Calculations on an H atom (neighbours Zn at 1.70 Å (which has 3 O), Zn at 1.79 Å (4 O); nearest O at 2.73 and 2.92 Å) at an O vacancy holding one H (charge +1; as H on metal; the missing O was bonded to 4 Zn; nearest metals Zn at 1.9 Å, Zn at 2.1 Å, Zn at 2.4 Å, Zn at 2.8 Å and Zn at 2.9 Å) in a-In–Ga–Zn–O with cation ratio In:Ga:Zn = 1:1:4 with r2SCAN (remark: such values missed their lab check, which had only other elements; a learned potential made the glass) yield a C_Q (e²qQ/h) of ²H of 0.038 MHz and an electric field gradient asymmetry parameter of 0.81.

With LAK on r2SCAN geometries, we obtain for an H atom (neighbours Zn at 1.81 Å (which has 4 O), In at 1.89 Å (5 O); nearest O at 2.72 and 2.76 Å) at an O vacancy holding one H (charge +1; as H on metal; the missing O was bonded to 2 In, 1 Ga and 1 Zn; nearest metals In at 2.1 Å, Zn at 2.2 Å, Ga at 2.2 Å, In at 2.8 Å and Ga at 3.3 Å) in amorphous InGaZnO4 (cooled at 3 K/ps) (remark: such values missed their lab check, which had only other elements; a learned potential made the glass; includes a lasting rearrangement of the glass) a C_Q (e²qQ/h) of ²H of 0.055 MHz and an electric field gradient asymmetry parameter of 0.22.

With LAK on r2SCAN geometries, we obtain for an H atom (of a hydroxyl; nearest O at 0.979 and 2.04 Å; its O has In at 2.19 Å (which has 5 O), In at 2.25 Å (6 O), In at 2.42 Å (6 O)) at an O vacancy holding two H (charge +2; as one H on metal and a hydroxyl; the missing O was bonded to 4 In; nearest metals In at 2.1 Å, In at 2.2 Å, In at 2.7 Å, In at 3.1 Å and In at 3.5 Å) in a-In-Zn-O (cation ratio In:Zn = 2:1) (remark: such values missed their lab check, which had only other elements; a learned potential made the glass) a C_Q (e²qQ/h) of ²H of 0.254 MHz and an electric field gradient asymmetry parameter of 0.09.

Calculations on an H atom (of a hydroxyl; nearest O at 1.059 and 1.34 Å; its O has Zn at 2.03 Å (which has 3 O), Zn at 2.08 Å (5 O), Zn at 2.09 Å (4 O), Zn at 2.20 Å (5 O)) at interstitial H (charge -1; as a hydroxyl; nearest metals Zn at 2.3 Å, Zn at 2.4 Å, Zn at 2.5 Å, In at 2.5 Å and Zn at 2.7 Å) in a-In–Ga–Zn–O with cation ratio In:Ga:Zn = 2:1:3 with LAK on r2SCAN geometries (remark: such values missed their lab check, which had only other elements; a learned potential made the glass; it may ionize in a larger cell; metals trap two of the electrons, and in HSE06 such forms are almost never as stable as charge +1; includes a lasting rearrangement of the glass) yield a C_Q (e²qQ/h) of ²H of 0.082 MHz and an electric field gradient asymmetry parameter of 0.03.